{"formula": "K₃TcO₃", "sg": "Cmcm", "xc": "r²SCAN", "CBM effective mass [m₀]": 17.00}